{"compound": "the reaction CH2C(CH2)CH2O* + O* → CH2C(CH2)CHO* + OH* on Ru(10-11)", "method": "harmonic transition-state theory on optB88-vdW//rev-vdW-DF2", "remark": "the same calculation in rev-vdW-DF2 missed its lab check on barriers", "log10 of the forward rate constant in s⁻¹ at 200 °C, per site at unit coverages": -2.1, "log10 of the forward rate constant in s⁻¹ at 300 °C, per site at unit coverages": 0.5, "log10 of the forward rate constant in s⁻¹ at 400 °C, per site at unit coverages": 2.4, "lg(k_rev/s⁻¹) at 300 °C, site-normalised, unit coverages": 0.2}
{"compound": "the reaction MoO2(CH3)Br* → MoO2Br* + CH3* on Mo(110)", "method": "harmonic transition-state theory on RPBE//rev-vdW-DF2", "decadic logarithm of the forward rate coefficient in s⁻¹ at 200 °C": 8.9, "decadic logarithm of the forward rate coefficient in s⁻¹ at 300 °C": 9.6, "decadic logarithm of the forward rate coefficient in s⁻¹ at 400 °C": 10.1, "lg(k_rev/s⁻¹) at 300 °C, site-normalised, unit coverages": 6.4}